| crystal | symmetry | system | method | result |
|---|---|---|---|---|
| TaZr3Y3N8 | R-3m, #166 | V_Zr^0 defect, 30-atom supercell | r2SCAN | density of states within about 0.4 eV of the Fermi energy 0.096 states/eV per atom |
| ZnSrOTe | P6_3mc, #186 | (11-20) facet, slab thickness = 4.2 Å | HSE06 | surface formation energy 0.38 J m-2 |